Simulation summary

PET-OMat-S (machine-learned potential) gives YHfN₂ (yttrium hafnium nitride) (R3̄m, #166) a formation enthalpy of -1.86 eV atom⁻¹.
r²SCAN gives ordered Ge₆.₅Si₀.₅C (Cm, #8) (-2% uniaxial strain along [001]) a calculated bandgap energy of 0.00 eV.
AM05 gives BaVO₂H (P4/mmm, #123) a transverse wave speed cT in a polycrystalline solid of 3.759 km s⁻¹ and a Debye characteristic temperature from elastic data of 536.9 K.
mBEEF predicts that intermetallic Ca₈Pd (Fm3̄m, #225) has an average volume per atom of 41.5 Å^3/atom.